DFT results

Q: What does DFT-r2SCAN give for MgZnPb2As4 (I-4) (ε_[100] = +1.2%, uniaxial)?
A: The E(ε) − E(0) is 0.483 meV atom⁻¹ and the uniaxial stress (tension positive) is 0.480 GPa.